Calculated properties

Compound & System & Method & Remark & E_seg vs. substitutional solute in bulk NiSi₂ (E_seg < 0: segregation favored) [eV] \\
\hline
S substituting for Si at the Σ11 (113)[1-10] symmetric tilt grain boundary in fluorite NiSi2 & substituting for Si 1.3 Å from the boundary plane, one solute atom per 0.72 nm² & DFT-r2SCAN & not checked against measurements & -0.32 \\